Computed values

low-density non-crystalline InGaZnO4 (mass density 5.53 g/cm³), In atom (bonded to 6 O; 3.60 Å from the defect) at an O vacancy holding two H (charge 0; as two H on metals; the missing O was bonded to 3 In and 1 Ga; nearest metals Ga at 1.9 Å, In at 2.3 Å, In at 2.4 Å, In at 2.8 Å and In at 3.6 Å) by LAK on r2SCAN geometries (remark: such values missed their lab check, which had only other elements; a learned potential made the glass; includes a lasting rearrangement of the glass; the sign means little, as η is near 1) -> quadrupole coupling C_Q of ¹¹⁵In -213 MHz
one Li atom on free-standing monolayer 1H-MoSe2 with one Mo vacancy by r2SCAN+rVV10 (remark: not checked against measurements; the atom falls into the opening, which then holds it; a hop in from further out wasn't calculated; leaving the opening costs more) -> barrier to pass through the sheet from where it lands 0.00 eV
single W adatom on a 1-ML pseudomorphic W film on Mo(110) by transition-state theory on r2SCAN+rVV10 (remark: not checked against measurements; the added element's arrangement is assumed) -> rate per path of hopping in the easiest direction (25 °C) 0.00030 s⁻¹, rate per path of hopping in the easiest direction (100 °C) 0.44 s⁻¹, rate per path of hopping in the easiest direction (250 °C) 1800 s⁻¹, rate per path of hopping in the easiest direction (400 °C) 170000 s⁻¹
CH2CHCHCH* + O* → CHCHCHCH* + OH* on Ru(0001) by harmonic transition-state theory on r2SCAN+rVV10//rev-vdW-DF2 (remark: the same calculation in rev-vdW-DF2 missed its lab check on barriers) -> log10 of the forward rate constant in s⁻¹ (200 °C, per site at unit coverages) -3.3, log10 of the forward rate constant in s⁻¹ (300 °C, per site at unit coverages) -0.5, log10 of the forward rate constant in s⁻¹ (400 °C, per site at unit coverages) 1.5, log10 of the backward rate constant in s⁻¹ (300 °C, per site at unit coverages) 1.4